Computed values

compound; symmetry; system; theory; remark; core-level V 2p binding-energy shift relative to vanadium (V, not a vacancy) on Si's site at charge +1 [eV]
4H-SiC; P63mc; vanadium (V, which isn't a vacancy) on Si's site next to interstitial F, 4H polytype, charge 0, on the Si site with 4 C at 1.89 to 1.90 Å, atom: V with 1 F at 1.90 Å and 4 C at 1.94 to 1.99 Å, part of the defect; PBEsol ΔSCF on r²SCAN geometries; "such values missed their lab check, which had only other elements; less sure, as charge may have moved towards the hole"; -0.30